Calculated properties

Compound; Space group; Functional; ω_p [eV]; rms electron group velocity at E_F [×10⁵ m/s]; λ × ρ_0 [×10⁻¹⁶ Ω m²]; ħω_p,min [eV]; Drude plasma energy (maximum over directions) [eV]; Figure of merit ρλ along the optimal transport axis [×10⁻¹⁶ Ω m²]
monoclinic Mg2NiGa2; C2/m; r²SCAN; 5.96; 8.31; 12.0; 4.81; 6.87; 9.40
orthorhombic Nb2Rh3Pt3; Pmmm; r²SCAN; 3.70; 3.88; 16.7; 3.42; 3.89; 15.4